## TlICl4 in #66
r²SCAN results
net spin moment: 0.00 μ_B/atom

## KFeGeO4 in #173
r²SCAN results
ρ: 3.36 g/cm3
E_hull (compound itself excluded from the hull): 18 meV/atom
E_coh: 4.80 eV/atom

## Li2Be(CO3)2 in #1
HSE results
calculated E_gap: 7.14 eV

## TlNi4S4 in #65
GGA-PBE results
atomic volume: 20.5 A^3/atom

## Rb3Fe4Cl12 in #148
r2SCAN+U+rVV10 fit to orders results
spin-wave bandwidth from exchange constants fitted to magnetic orderings: 59 meV
paramagnetic Curie temperature θ_p by total-energy mapping of magnetic orders: -493 K
spin-wave velocity (total-energy mapping): 18.1 km/s

## Ba3Cd2Sb2Te2 in R-3m
HSE results
calculated minimum direct energy gap: 0.69 eV

## Sr2FeH5 in #139
r²SCAN results
net spin moment: 0.00 μ_B/atom

## LaIrF6 in #166
r²SCAN results
atomic volume: 12.7 A^3/atom

## Zr2BrCl in P3m1
rev-vdW-DF2 results
ρ: 5.33 g/cm3
E_hull (compound itself excluded from the hull): 62 meV/atom
density of states at the Fermi level: 0.73 per eV per atom

## SrSn2P2 in #164
r²SCAN results
ρ: 4.59 g/cm3
E_coh: 3.59 eV/atom

## Ba3Ga4O9 in C2, temperature: 1200
PET-MAD results
mean linear thermal expansion coefficient from 300 to 1200 K by molecular dynamics with a universal interatomic potential: 8.7 ×10⁻⁶ K⁻¹

## GdPd6Pb in #225
r²SCAN results
formation energy from the elements: -0.56 eV/atom

## SrMnI4 in I41/a
r2SCAN+U+rVV10 results
formation energy from the elements: -1.35 eV/atom

## chromium diiodide (CrI2) in #12
PBEsol+DMFT at 600 K results
smaller of the magnetic-ion shares of the valence and conduction band edge states in DMFT, taken as 0 when no gap exists or a wide band sets it: 56 %
mean persistent Cr moment (DMFT): 4.1 Bohr magnetons

## Li3CuS2 in #122
HSE results
atomic volume: 14.8 A^3/atom

## CaLu2O4 in Cmcm
GGA-PBEsol results
ε_∞: 4.36
minimum optical phonon frequency at q = 0: 34 cm⁻¹
max. Gamma-point phonon frequency (incl. LO/TO splitting): 615 cm⁻¹